Computed values

Zn on Ga's site with added H near the interface of Al2O3 on cation-terminated In0.5Ga0.5As(001), 3.4 Å inside In0.5Ga0.5As from interface 1, the cation-terminated top In0.5Ga0.5As (001) surface capped by Al2O3 by HSE06 (remark: one site in one model; shallow levels aren't counted) -> q (E_VBM ≤ EF ≤ E_CBM, In0.5Ga0.5As) 0.00 e